SrCa3Zn8 in Cm by hybrid DFT (HSE06) → electronic DOS in a window of about ±0.4 eV centered on the Fermi energy 0.445 states/eV per atom
BaNb4O6 in P4/mmm, Pb substituting for Nb (5-fold site), 1 in 16 by DFT-LDA → electronic DOS in a window of about ±0.4 eV centered on the Fermi energy 0.257 states/eV per atom
FeCo₁₄Ge (iron cobalt germanide) in P4/mmm, V_Co (q = 0) (site 1 of 5), 32-atom host supercell by DFT (PBEsol) → electronic DOS in a window of about ±0.4 eV centered on the Fermi energy 1.279 states/eV per atom, electron spin polarization in an energy window around E_F -53.60 %, total magnetic moment per cell 45.33 Bohr magnetons, maximum local spin moment 2.411 Bohr magnetons
Ni-Au-In compound Ni₄AuIn in F4̄3m by r2SCAN+SOC (remark: not the ground state; doubtful) → electronic DOS in a window of about ±0.4 eV centered on the Fermi energy 0.999 states/eV per atom